| Compound | Case | Theory | Remark | Bader charge of Mo (ground state) [e] | Bader charge of Mo (with the core hole, counting its charge) [e] | Range of the initial-state Mo 3d5/2 shifts over the like atoms (highest less lowest) [eV] |
|---|---|---|---|---|---|---|
| p(2×1)-O/Mo(110) (0.5 ML, threefold hollow) | surface Mo atom (bonded to H, O and 10 Mo, and to Ge of the adsorbate; 1.1 Å below the adsorbate-free surface's top heavy atom; one of 2 alike) beside reacted GeH4 (split into GeH3 (on Mo) and H (on Mo)), adsorption density 0.89 nm⁻² | r2SCAN on r2SCAN+rVV10 geometries | other products may be lower | 0.46 | -0.01 | 0.08 |